Calculated properties

| Formula | Symmetry | Method | Remark | Highest-frequency Γ mode without LO–TO splitting [cm^-1] |
|---|---|---|---|---|
| Ti6Co5Ni | Immm | MACE-MPA-0 (machine-learned potential) | without LO-TO splitting | 293 |
| YTiMoIr2 | I-4m2 | HSE03 | without LO-TO splitting | 296 |